First-principles data

We ran Boltzmann equation in PET-MAD, on a structure that the potential relaxed and DFT didn't on AgIn2Te3I [Cm] (temperature: 300) and found that its share of the lattice thermal conductivity that is tunnelling between modes at 300 K by the Boltzmann equation in a learned potential is 5 %, its share of the heat-carrying phonons' scattering that is by four-phonon collisions at 300 K by the Boltzmann equation in a learned potential is 25 % and its free path beyond which half of the heat is carried at 300 K by the Boltzmann equation in a learned potential is 36.1 nm.

When K3Ba2Bi3 [I-42m] (temperature: 300) is calculated with Boltzmann equation in PET-MAD, on a structure that the potential relaxed and DFT didn't, the share of the lattice thermal conductivity that is tunnelling between modes at 300 K by the Boltzmann equation in a learned potential is 30 %, the share of the heat-carrying phonons' scattering that is by four-phonon collisions at 300 K by the Boltzmann equation in a learned potential is 18 % and the free path beyond which half of the heat is carried at 300 K by the Boltzmann equation in a learned potential is 13.9 nm.

When xenotime YPO4 (temperature: 300) is calculated with Boltzmann equation in PET-MAD, on a structure that the potential relaxed and DFT didn't, the share of the lattice thermal conductivity that is tunnelling between modes at 300 K by the Boltzmann equation in a learned potential is 2 %, the share of the heat-carrying phonons' scattering that is by four-phonon collisions at 300 K by the Boltzmann equation in a learned potential is 6 % and the free path beyond which half of the heat is carried at 300 K by the Boltzmann equation in a learned potential is 41.7 nm.

We ran Boltzmann equation in PET-MAD, on a structure that the potential relaxed and DFT didn't on KPt2Se3 [R-3m] (temperature: 300) and found that its share of the lattice thermal conductivity that is tunnelling between modes at 300 K by the Boltzmann equation in a learned potential is 5 %, its share of the heat-carrying phonons' scattering that is by four-phonon collisions at 300 K by the Boltzmann equation in a learned potential is 8 % and its free path beyond which half of the heat is carried at 300 K by the Boltzmann equation in a learned potential is 34.1 nm.

When LiNbO3-type MgTiO3 (temperature: 300) is calculated with Boltzmann equation in PET-MAD, on a structure that the potential relaxed and DFT didn't, the share of the lattice thermal conductivity that is tunnelling between modes at 300 K by the Boltzmann equation in a learned potential is 5 %, the share of the heat-carrying phonons' scattering that is by four-phonon collisions at 300 K by the Boltzmann equation in a learned potential is 4 % and the free path beyond which half of the heat is carried at 300 K by the Boltzmann equation in a learned potential is 25.7 nm.

We ran Boltzmann equation in PET-MAD, on a structure that the potential relaxed and DFT didn't on La2NBr2Cl [Ibam] (temperature: 300) and found that its share of the lattice thermal conductivity that is tunnelling between modes at 300 K by the Boltzmann equation in a learned potential is 11 %, its share of the heat-carrying phonons' scattering that is by four-phonon collisions at 300 K by the Boltzmann equation in a learned potential is 8 % and its free path beyond which half of the heat is carried at 300 K by the Boltzmann equation in a learned potential is 4.5 nm.

We ran Boltzmann equation in PET-MAD, on a structure that the potential relaxed and DFT didn't on K2SnWO6 [Fm-3m] (temperature: 300, grain: 20) and found that its share of the lattice thermal conductivity that is tunnelling between modes at 300 K by the Boltzmann equation in a learned potential is 3 %, its share of the heat-carrying phonons' scattering that is by four-phonon collisions at 300 K by the Boltzmann equation in a learned potential is 8 %, its free path beyond which half of the heat is carried at 300 K by the Boltzmann equation in a learned potential is 31.6 nm and its mean lattice thermal conductivity in grains of 20 nm at 300 K by the Boltzmann equation in a learned potential is 6.97 W/(m K).

We ran Boltzmann equation in PET-MAD, on a structure that the potential relaxed and DFT didn't on Zn2SnGeN4 [I-4] (temperature: 300) and found that its share of the lattice thermal conductivity that is tunnelling between modes at 300 K by the Boltzmann equation in a learned potential is 0.0 %, its share of the heat-carrying phonons' scattering that is by four-phonon collisions at 300 K by the Boltzmann equation in a learned potential is 3 % and its free path beyond which half of the heat is carried at 300 K by the Boltzmann equation in a learned potential is 242.9 nm.